compound & symmetry & case & theory & remark & result \\
\hline
MoSTe & - & sheet & PBE+D3(BJ) & doubtful & EA 4.76 eV \\
Cd1 Pb3 S2 Se2 & R3m & (2+2) SL & DFT (PBE) & - & harmonic average of the effective mass of holes over crystal directions 0.261 m0 \\
Cd2MnNiO4 & P3m1 & 2 + 2 superlattice & DFT (PBE) & not the ground state & N(E) within ~0.4 eV of E$_F$ 0.369 states/eV per atom; spin polarisation in the vicinity of the Fermi level -37.12 %; maximum local spin moment 4.155 μB \\
Al2 O8 Sb1 V1 & P3m1 & (2+2) SL & optB88-vdW & - & cell volume per atom 23.2 Å3/atom \\
Cd3 S1 Se1 Te1 & Pmm2 & (1+1) SL & DFT (PBEsol) & - & cell volume per atom 28.9 Å3/atom \\
Al1 Ga1 In2 O6 & R3 & (2+2) SL & PW91 & - & calculated energy band gap 1.93 eV \\
Al1 As1 Ga1 N1 & P3m1 & - & PET-OMat-S (machine-learned potential) & - & formation energy -0.26 eV per atom \\
WTe$_2$ (tungsten ditelluride) & - & 2D form, bilayer, parallel stacking, Te over Te & hybrid DFT (HSE06) & - & EA 3.39 eV \\
C1 Hf2 N1 Ti2 & P2 & (2+2) SL & DFT (PBEsol) & - & formation energy -1.02 eV per atom \\
ordered CaTe$_{0.5}$Se$_{0.5}$ & P4/mmm & (3+3) SL & DFT (PBEsol) & - & harmonic average of the effective mass of holes over crystal directions 0.352 m0 \\
S1 Se1 Si1 & - & 2D form, bilayer, parallel stacking, Se over Se & HSE06@PBE & doubtful & EA 5.20 eV \\
Ir1 Pt1 & R-3m & (1+1) SL & LDA (VWN) & - & N(E) within ~0.4 eV of E$_F$ 1.297 states/eV per atom; intraband plasma frequency ω$_p$ (isotropic average) 8.562 eV; in-plane Drude plasma frequency 8.399 eV; intraband plasma energy for polarisation parallel to the c axis 8.878 eV; orientation-averaged ρλ product 4.122 10⁻¹⁶ Ω m²; basal-plane resistivity scaling figure of merit (ρ$_{0λ}$) 4.250 10⁻¹⁶ Ω m² \\